Computed values

SrBe(OH)₄ in I4₁/acd by DFT-r2SCAN → density 2.84 g/cm³
thiospinel NiFe₂S₄ by DFT-r2SCAN → plasma frequency 1.44 eV, rms Fermi velocity 1.78 ×10⁵ m/s, resistivity times mean free path 46.6 ×10⁻¹⁶ Ω m²
Mg₄HfPt₁₅ in P4/mmm by DFT-r2SCAN → mean Bader basin volume (Mg) 4.9 Å³, mean Bader basin volume (Hf) 11.1 Å³, mean Bader basin volume (Pt) 18.4 Å³
Sr₂Pd₅Si₃ in Ibam by DFT-r2SCAN → plasma frequency 3.08 eV, rms Fermi velocity 4.13 ×10⁵ m/s, resistivity times mean free path 23.0 ×10⁻¹⁶ Ω m², lowest plasma frequency 2.32 eV, highest plasma frequency 3.97 eV, resistivity times mean free path along best axis 14.6 ×10⁻¹⁶ Ω m²